DFT results

We ran r2SCAN meta-GGA on Mg2MnPI3 (Pmm2) and found that its maximum local magnetic moment is 3.91 Bohr magnetons and its magnetization is 0.00 T.
When Co5Se4I2 (P-4m2) is calculated with r²SCAN+rVV10, the maximum local magnetic moment is 2.28 Bohr magnetons, the magnetization is 0.00 T and the energy change from FM to the most stable non-FM ordering is -180 meV per magnetic atom.
We ran r2SCAN meta-GGA on LiMn<sub>8</sub>Ge<sub>3</sub> (#63) and found that its maximum local magnetic moment is 3.66 Bohr magnetons, its magnetization is 0.92 T and its absolute spin polarisation at the Fermi level is 27 %.
When ScNi<sub>2</sub>B<sub>2</sub> (#139) is calculated with r2SCAN meta-GGA (remark: the magnetic order is undecided), the maximum local magnetic moment is 0.12 Bohr magnetons, the magnetization is 0.07 T, the absolute spin polarisation at the Fermi level is 13 % and the energy change from FM to the most stable non-FM ordering is 1 meV per magnetic atom.
We ran r2SCAN meta-GGA on AgZrF<sub>6</sub> (#2) and found that its maximum local magnetic moment is 0.63 Bohr magnetons, its magnetization is 0.00 T and its energy change from FM to the most stable non-FM ordering is -4 meV per magnetic atom.
We ran DFT (PBE) on NaSr4As2Te (I4/mcm) and found that its maximum local magnetic moment is 0.03 Bohr magnetons, its magnetization is 0.04 T, its absolute spin polarisation at the Fermi level is 61 % and its energy change from FM to the most stable non-FM ordering is 10.7 meV per magnetic atom.
We ran DFT (PBEsol) on Ni<sub>2</sub>CoSn (#63) and found that its maximum local magnetic moment is 0.94 Bohr magnetons, its magnetization is 0.00 T, its absolute spin polarisation at the Fermi level is 0.0 % and its energy change from FM to the most stable non-FM ordering is -7 meV per magnetic atom.
We ran DFT (PBE) on CrRhP (P-62m) and found that its maximum local magnetic moment is 2.58 Bohr magnetons, its magnetization is 0.00 T, its absolute spin polarisation at the Fermi level is 0.0 % and its energy change from FM to the most stable non-FM ordering is -159 meV per magnetic atom.
When Li<sub>2</sub>MnGeO<sub>4</sub> (#31) is calculated with r²SCAN+rVV10, the maximum local magnetic moment is 3.99 Bohr magnetons, the magnetization is 0.00 T and the energy change from FM to the most stable non-FM ordering is -8 meV per magnetic atom.
We ran r²SCAN+U on Ni<sub>2</sub>GaO<sub>4</sub> (#227) and found that its maximum local magnetic moment is 1.48 Bohr magnetons, its magnetization is 0.50 T, its absolute spin polarisation at the Fermi level is 100 % and its energy change from FM to the most stable non-FM ordering is 21 meV per magnetic atom.
We ran r²SCAN+rVV10 on FeZrCl6 (P-31c) and found that its maximum local magnetic moment is 3.54 Bohr magnetons, its magnetization is 0.00 T and its energy change from FM to the most stable non-FM ordering is -1 meV per magnetic atom.
When LiBe<sub>2</sub>CrO<sub>4</sub> (#156) is calculated with r²SCAN+U, the maximum local magnetic moment is 2.33 Bohr magnetons, the magnetization is 0.00 T and the energy change from FM to the most stable non-FM ordering is -99.2 meV per magnetic atom.